{"compound": "BaPdAgSb2", "space_group": "Cmme", "system": "bismuth substituting for antimony (4-fold site), site fraction 1/12", "method": "mBEEF", "remark": "doubtful: it includes the strain energy of another functional's geometry", "ΔE_sub [eV]": 0.40}
{"compound": "Rh4Pt5", "system": "(110) film, about 12 Å thick ({100} on the underlying cubic axes), with Ni for the outermost Pt", "method": "PBEsol", "work function [eV]": 4.97}